First-principles data

Calculations on N_O in m-HfO2 (charge 0, spin 1/2, on the O site with 3 Hf at a mean 2.08 Å, about C1 symmetry) with HSE06 hybrid DFT (remark: this charge is never the stable one) yield a total spin population on the Hf atoms of 0.00 electrons, a total spin population on the N atoms of 0.85 electrons and a total spin population on the O atoms of 0.15 electrons.